Computed values

clean amorphous InGaZnO4 surface, surface Ga atom (bonded to 3 O, and to C of the adsorbate; 1.2 Å below the adsorbate-free surface's top heavy atom) beside reacted CF2 (split into CF (on Ga and O) and F (on Ga and Zn)), adsorbate coverage of 0.86 per nm²
functional: PBEsol ΔSCF on r2SCAN+rVV10 geometries
remark: its lab check passed, but had no case like this; one small patch, and a learned potential made the glass; its calibration, in a metal, may not carry over; other products may be lower
Ga 2p3/2 XPS peak position on a binding-energy scale zeroed at the adsorbate-free surface's vacuum level and calibrated with one measured line: 1123.80 eV

clean GaN(10-10) surface, surface Ga atom (bonded to 3 N, and to F of the adsorbate; level with the adsorbate-free surface's top heavy atom) beside reacted HF (split into F (on Ga) and H (on N)), adsorbate coverage of 1.01 per nm²
functional: r2SCAN ΔSCF on r2SCAN+rVV10 geometries
remark: its lab check passed, but had no case like this; its calibration, in a metal, may not carry over; other products may be lower
Ga 2p3/2 XPS peak position on a binding-energy scale zeroed at the adsorbate-free surface's vacuum level and calibrated with one measured line: 1121.96 eV